compound & symmetry & functional & result \\
\hline
In$_{2}$Sr$_{3}$Ge$_{4}$ & C2/m & r²SCAN & elastic stiffness constant C$_{44}$ 21.8 GPa; elastic stiffness constant C$_{55}$ 28.7 GPa; elastic stiffness constant C$_{66}$ 39.5 GPa; elastic stiffness constant C$_{15}$ -0.8 GPa; elastic stiffness constant C$_{25}$ -5.9 GPa; elastic stiffness constant C$_{35}$ -1.8 GPa \\
HgSnS & P21/m & r2SCAN+rVV10 & elastic stiffness constant C$_{44}$ 7.0 GPa; elastic stiffness constant C$_{55}$ 10.3 GPa; elastic stiffness constant C$_{66}$ 13.8 GPa; elastic stiffness constant C$_{15}$ -3.9 GPa; elastic stiffness constant C$_{25}$ 5.5 GPa; elastic stiffness constant C$_{35}$ 2.5 GPa \\
MoGdN$_{3}$ & C2/c & r²SCAN & hole eff. mass (12° from c) 0.67 m₀; m* of holes at 12° from the normal to (100) 1.4 m₀; b-axis hole mass m$_{h}$,b 2.3 m₀ \\
ZrRhCuGa & F-43m & r²SCAN & Zr-4d N(E$_{F}$) per eV per Zr atom 1.08; Rh-4d N(E$_{F}$) per eV per Rh atom 0.52; Cu-3d N(E$_{F}$) per eV per Cu atom 0.27; Ga-4s N(E$_{F}$) per eV per Ga atom 0.031; Ga-4p N(E$_{F}$) per eV per Ga atom 0.48 \\
ordered W$_{0.75}$Mo$_{0.25}$SeS & P3m1 & r2SCAN+rVV10 & elastic stiffness constant C$_{11}$ 224 GPa; elastic stiffness constant C$_{12}$ 50.2 GPa; elastic stiffness constant C$_{13}$ 10.7 GPa; elastic stiffness constant C$_{33}$ 49.5 GPa; elastic stiffness constant C$_{44}$ 16.1 GPa; elastic stiffness constant C$_{14}$ 0.0 GPa \\
Na2NiVF7 & Imma & r2SCAN+U & bulk modulus 65 GPa \\
SnIn$_{6}$Ca$_{2}$ & P-3m1 & r²SCAN & g(E$_{F}$) 0.39 per eV per atom \\
Li$_{2}$CsBS$_{3}$ & Pnma & r2SCAN shifted to the HSE06 gap & n$_{a}$(589 nm) 1.92; RI at 589 nm (along b) 2.05; n (E ∥ c, λ = 589 nm) 1.92 \\